Nb3WMn8 (P3m1), Fe substituting for Mn (site 2 of 4), 1 in 24; MACE-MPA-0 (machine-learned potential) (remark: doubtful: the cells may differ in a second way, such as a distortion that only some of them made, so their differences needn't come from the stated change); substitution energy E_sub: 0.06 eV
Ti-Co-Bi compound Ti4CoBi2 (I4/mcm), (101) slab, 6.5 Å thick film; hybrid DFT (HSE06) (remark: doubtful: it includes the strain energy of another functional's geometry); surface energy: 1.58 J/m2